Computed values

Compound	Case	Functional	Remark	Result
InGaZnO4 quenched into the amorphous state at 270 K ps⁻¹	Zn atom (bonded to 4 O at 1.90 to 2.11 Å) (the higher in coupling of 2 such), pristine, quenched model 2	r²SCAN	such values missed their lab check; a learned potential made the glass	quadrupole coupling C_Q of ⁶⁷Zn 39.2 MHz; field-gradient asymmetry η 0.79
amorphous In-Zn oxide (In:Zn = 1:3)	Zn atom (bonded to 5 O; 3.21 Å from the defect) at an O vacancy holding two H (charge 0; as two H on metals; the missing O was bonded to 1 In and 3 Zn; nearest metals Zn at 1.9 Å, Zn at 2.1 Å, Zn at 2.2 Å, In at 2.3 Å and Zn at 3.0 Å)	LAK on r2SCAN geometries	such values missed their lab check; a learned potential made the glass	quadrupole coupling C_Q of ⁶⁷Zn 21.7 MHz